DFT results

Task: estimate the RPBE result for aluminum diffusion in bulk face-centered cubic rhodium (remark: the same calculation in r2SCAN missed its lab check).
Answer: diffusion barrier of the Al_RhV_Rh pair 1.55 eV